Simulation summary

We ran DFT (r2SCAN) on La₉InSn₂ (No. 123) and found that its ρλ along the worst axis is 18.7 ×10⁻¹⁶ Ω m² and its spin polarization of the current is 10 %.